Computed values

Cr₃CN in Cmcm was studied in r2SCAN, where its shear modulus equals 113 GPa, its Young's modulus equals 280 GPa, its Poisson ratio equals 0.24, its density equals 6.35 g/cm³, its hydrostatic bulk modulus equals 179 GPa and its universal anisotropy index equals 0.49.
Within r2SCAN, InMg₂La₃ in Cmmm is found to have a shear modulus of 21.0 GPa, a Young's modulus of 53.2 GPa, a Poisson ratio of 0.27, a density of 5.12 g/cm³, a hydrostatic bulk modulus of 38.3 GPa and a universal anisotropy index of 2.9.
Within r2SCAN+U, NiS3O9 in Cc is found to have a shear modulus of 15.3 GPa, a Young's modulus of 39.2 GPa, a Poisson ratio of 0.29, a density of 2.75 g/cm³, a hydrostatic bulk modulus of 29.9 GPa and a universal anisotropy index of 1.1.
Within r2SCAN+U, Ru₂CoBa₃O₉ in Cmcm is found to have a shear modulus of 54.5 GPa, a Young's modulus of 142 GPa, a Poisson ratio of 0.30, a density of 6.63 g/cm³, a hydrostatic bulk modulus of 119 GPa and a universal anisotropy index of 0.27.
Al₂Y₅Te in I4/mcm was studied in r2SCAN, where its shear modulus equals 26.1 GPa, its Young's modulus equals 67.6 GPa, its Poisson ratio equals 0.30, its density equals 4.77 g/cm³, its hydrostatic bulk modulus equals 52.5 GPa and its universal anisotropy index equals 3.4.
Within r2SCAN+rVV10, Ge₃As₂P in C2/m is found to have a shear modulus of 25.2 GPa, a Young's modulus of 60.4 GPa, a Poisson ratio of 0.20, a density of 4.80 g/cm³, a hydrostatic bulk modulus of 21.5 GPa and a universal anisotropy index of 4.9.
Pt₃LaBa₄O₁₂ in C2/m was studied in r2SCAN, where its shear modulus equals 35.8 GPa, its Young's modulus equals 96.2 GPa, its Poisson ratio equals 0.35, its density equals 7.74 g/cm³, its hydrostatic bulk modulus equals 101 GPa and its universal anisotropy index equals 0.57.
CrFe₃Zn₂O₈ in R3̄m was studied in r2SCAN+U, where its shear modulus equals 75.6 GPa, its Young's modulus equals 200 GPa, its Poisson ratio equals 0.32, its density equals 5.33 g/cm³, its hydrostatic bulk modulus equals 188 GPa and its universal anisotropy index equals 0.34.
ZnY₅Si₂ in I4/mcm was studied in r2SCAN, where its shear modulus equals 37.8 GPa, its Young's modulus equals 94.5 GPa, its Poisson ratio equals 0.25, its density equals 4.69 g/cm³, its hydrostatic bulk modulus equals 63.4 GPa and its universal anisotropy index equals 0.08.
Zr2GaAl2 in Fdd2 was studied in r2SCAN, where its shear modulus equals 77.6 GPa, its Young's modulus equals 190 GPa, its Poisson ratio equals 0.23, its density equals 5.53 g/cm³, its hydrostatic bulk modulus equals 116 GPa and its universal anisotropy index equals 0.11.
Within r2SCAN, YSc4O in Cmcm is found to have a shear modulus of 42.6 GPa, a Young's modulus of 106 GPa, a Poisson ratio of 0.24, a density of 3.75 g/cm³, a hydrostatic bulk modulus of 65.2 GPa and a universal anisotropy index of 0.76.
FeMn₃As₄ in P2/m was studied in r2SCAN, where its shear modulus equals 45.0 GPa, its Young's modulus equals 114 GPa, its Poisson ratio equals 0.27, its density equals 6.45 g/cm³, its hydrostatic bulk modulus equals 81.5 GPa and its universal anisotropy index equals 0.51.